{"formula": "Zr3SiC", "sg": "Cmcm", "xc": "DFT-r2SCAN", "plasma energy ħω_p [eV]": 3.8, "v_F,rms [×10⁶ m/s]": 0.43, "total DOS at the Fermi level (both spins) [per eV per atom]": 0.51, "EPC constant λ": 0.39, "electron-phonon coupling parameter for transport": 0.43, "median phonon energy weighted by α_tr²F(ω)/ω [meV]": 22}
{"formula": "YB", "sg": "R-3m", "xc": "DFT-r2SCAN", "a-axis plasma energy [eV]": 4.5, "c-axis plasma frequency [eV]": 3.3}
{"formula": "ScFeGe", "sg": "P-62m", "xc": "DFT-PBEsol", "ħω_p for each spin channel [eV]": 1.2, "DOS at E_F per spin channel [per eV per atom]": 0.52, "electron–phonon coupling constant λ for each spin channel": 1.01, "λ_tr (each spin)": 0.99}
{"formula": "Y3Mg3PdCu2", "sg": "P-62m", "xc": "DFT-r2SCAN", "a-axis plasma energy [eV]": 3.1, "c-axis plasma frequency [eV]": 4.6}